Relaxed structures from a DFT study of C on P's site next to P on In's site in InP (F-43m)

They can include metastable forms, forms that only their symmetry keeps from distorting, and reference structures, such as a clean host or a free molecule. Many lattices were held, and may come from another functional. Learned potentials proposed many of the starting structures, and made any amorphous part.

A supercell with the defect (1 C, 107 In and 108 P atoms, net moment 1 μB), relaxed in HSE06:
216
Lattice="0 0 17.7201 0 17.7203 0 -17.7203 0 0" pbc="T T T"
In -5.905 0.007 0.006
In -2.877 2.913 0.04
In -8.861 2.951 0.001
In -11.866 5.854 0.003
In -5.874 5.881 -0.001
In -8.874 8.845 0
In -14.769 8.861 0.001
In -2.949 8.861 0.001
In -17.714 11.818 0.005
In -11.838 11.844 -0.002
In -5.905 11.816 0.004
In -14.806 14.843 0.032
In -8.86 14.772 0.001
In -2.917 14.805 0.048
In -14.956 2.768 0.094
P -17.429 0.282 0.231
C -16.387 1.341 1.226
P -13.377 4.345 1.44
P -1.366 16.366 1.39
P -10.342 1.481 1.474
P -4.413 1.465 1.481
P -7.377 4.426 1.473
P -1.415 4.401 1.483
P -16.239 7.38 1.474
P -10.368 7.354 1.464
P -4.408 7.366 1.478
P -13.295 10.345 1.473
P -7.391 10.33 1.475
P -1.475 10.341 1.477
P -16.256 13.312 1.478
P -10.356 13.313 1.477
P -4.424 13.297 1.482
P -7.381 16.246 1.478
P -13.324 16.306 1.481
In -15.007 0.121 2.687
In -17.602 2.719 2.687
In -8.861 0.007 2.946
In -11.853 2.946 2.939
In -5.898 2.949 2.946
In -14.775 5.868 2.94
In -8.87 5.898 2.946
In -5.903 8.848 2.948
In -17.715 8.86 2.946
In -11.824 8.852 2.945
In -14.774 11.825 2.945
In -8.875 11.818 2.948
In -11.842 14.803 2.949
In -0.033 14.806 2.928
In -2.922 17.69 2.934
In -2.919 5.882 2.952
In -2.957 11.812 2.956
In -5.91 14.764 2.956
P -13.41 1.442 4.302
P -16.28 4.313 4.303
P -7.379 1.477 4.424
P -1.425 1.474 4.353
P -10.355 4.415 4.413
P -4.419 4.425 4.421
P -13.306 7.366 4.413
P -7.388 7.373 4.425
P -1.465 7.378 4.423
P -16.244 10.343 4.423
P -10.348 10.333 4.424
P -4.431 10.328 4.432
P -13.297 13.302 4.42
P -7.394 13.29 4.431
P -1.481 13.302 4.417
P -4.423 16.239 4.42
P -16.248 16.297 4.353
P -10.345 16.256 4.422
In -11.885 0.015 5.83
In -17.705 5.837 5.831
In -5.898 0.001 5.899
In -0.002 0 5.878
In -14.779 2.943 5.854
In -8.869 2.949 5.896
In -2.908 2.942 5.855
In -11.819 5.902 5.895
In -5.902 5.899 5.901
In -14.772 8.852 5.895
In -8.863 8.858 5.901
In -2.946 8.853 5.908
In -11.823 11.819 5.9
In -5.91 11.812 5.906
In 0 11.825 5.896
In -14.78 14.813 5.854
In -8.869 14.775 5.906
In -2.957 14.764 5.905
P -10.37 1.463 7.343
P -16.258 7.35 7.342
P -16.245 1.476 7.362
P -4.403 1.483 7.355
P -13.306 4.415 7.354
P -7.383 4.42 7.378
P -1.466 4.42 7.363
P -10.342 7.379 7.377
P -4.425 7.375 7.385
P -13.301 10.338 7.376
P -7.387 10.334 7.384
P -1.469 10.34 7.382
P -16.239 13.318 7.355
P -10.346 13.295 7.383
P -4.431 13.29 7.39
P -1.473 16.249 7.369
P -13.302 16.255 7.362
P -7.382 16.251 7.381
In -14.772 0.009 8.848
In -17.712 2.949 8.847
In -11.817 2.952 8.839
In -14.769 5.904 8.839
In -14.774 11.829 8.849
In -8.871 0.008 8.852
In -2.945 0.004 8.85
In -5.891 2.948 8.85
In -8.859 5.904 8.854
In -2.941 5.896 8.855
In -17.712 8.849 8.852
In -11.817 8.862 8.854
In -5.903 8.858 8.86
In -8.862 11.818 8.859
In -2.946 11.815 8.866
In -17.717 14.776 8.85
In -11.825 14.78 8.853
In -5.906 14.775 8.866
P -13.289 1.479 10.328
P -7.364 1.47 10.344
P -1.47 1.48 10.332
P -16.242 4.431 10.328
P -10.337 4.424 10.328
P -4.415 4.418 10.342
P -13.296 7.383 10.328
P -7.38 7.379 10.337
P -1.466 7.371 10.344
P -10.341 10.34 10.336
P -4.424 10.336 10.341
P -16.25 10.355 10.342
P -13.302 13.304 10.34
P -7.384 13.295 10.341
P -1.467 13.304 10.342
P -16.24 16.25 10.332
P -10.348 16.253 10.341
P -4.416 16.254 10.342
In -17.703 0.017 11.805
In -11.828 0.007 11.827
In -5.866 0.011 11.849
In -2.938 2.944 11.831
In -14.758 2.962 11.802
In -8.856 2.951 11.814
In -17.712 5.889 11.83
In -11.81 5.91 11.807
In -5.898 5.902 11.812
In -14.77 8.864 11.812
In -8.857 8.863 11.812
In -2.942 8.859 11.816
In -11.818 11.821 11.811
In -5.902 11.818 11.817
In -17.709 11.853 11.846
In -14.775 14.78 11.828
In -8.861 14.777 11.815
In -2.942 14.778 11.824
P -16.231 1.488 13.286
P -10.346 1.485 13.3
P -13.286 4.435 13.287
P -7.369 4.421 13.296
P -1.456 4.397 13.327
P -16.236 7.375 13.3
P -10.333 7.386 13.291
P -4.419 7.376 13.295
P -7.379 10.34 13.294
P -1.469 10.348 13.295
P -13.298 10.35 13.294
P -10.342 13.3 13.294
P -4.421 13.3 13.296
P -13.317 16.261 13.319
P -7.373 16.252 13.295
P -1.451 16.269 13.303
P -4.351 1.457 13.366
P -16.261 13.365 13.361
In -14.769 0.047 14.805
In -8.86 0.007 14.766
In -17.668 2.944 14.814
In -5.884 2.946 14.776
In -11.825 2.964 14.785
In -14.756 5.896 14.784
In -8.852 5.906 14.768
In -2.942 5.896 14.773
In -17.714 8.863 14.766
In -11.814 8.867 14.768
In -5.899 8.86 14.769
In -14.774 11.834 14.774
In -8.86 11.821 14.769
In -2.939 11.83 14.776
In -11.822 14.777 14.771
In -5.893 14.78 14.775
In -0.011 14.874 14.875
In -2.843 17.702 14.881
P -7.379 1.479 16.244
P -10.334 4.434 16.246
P -13.287 7.387 16.247
P -1.473 7.388 16.24
P -16.242 10.342 16.244
P -4.421 10.345 16.244
P -7.376 13.299 16.245
P -10.334 16.248 16.24
P -13.31 1.505 16.284
P -16.215 4.414 16.284
P -4.373 4.38 16.26
P -7.366 7.373 16.251
P -10.346 10.353 16.25
P -13.337 13.344 16.257
P -1.471 13.315 16.271
P -4.409 16.248 16.272
P -16.343 16.512 16.446
P -1.201 1.367 16.463
In -11.813 0.006 17.71
In -17.715 5.91 17.71
